crystal  space group  system  method  remark  result
In on Al's site near the interface of Al2O3 on As-terminated In0.5Ga0.5As(001)  -  5.1 Å into the amorphous Al2O3 from interface 1, the upper As-terminated (001) face of In0.5Ga0.5As against Al2O3, at a site bonded to 5 O, Fermi level at the VBM of In0.5Ga0.5As, against tetragonal In and fcc Al  HISS  one site in one model; includes a wider rearrangement of the stack; a hybrid's energy for a metal is a doubtful reference; not checked against measurements  E_f (q = -1) 5.84 eV
diamond-cubic Ge  Fd-3m  As on Ge's site next to a vacancy of Ge, in its lowest form at each charge  r2SCAN meta-GGA  the spin is unsure  (-2/-1) defect level above the top of the valence band 0.30 eV; pressure coefficient of ε(-1/-2) − EV -1 meV/GPa; ∂(E_CBM − ε(-1/-2))/∂P 47 meV/GPa
β-Si₃N₄  -  vanadium incorporated on the silicon sublattice, charge 0, spin 1/2, about Cs symmetry  DD-PBE0 on HSE06 geometries  -  integrated spin density summed over all N sites -0.01 electrons; integrated spin density summed over all Si sites 0.04 electrons; integrated spin density summed over all V sites 0.97 electrons
diamond cubic Si  -  (Au_Si + Sn_Si) complex, net spin 2 μB at charge +1 and 1 μB at charge 0  HSE06 hybrid DFT  the spin is unsure  (0/+1) defect level above the top of the valence band 0.32 eV; (0/+1) defect level below the bottom of the conduction band 0.82 eV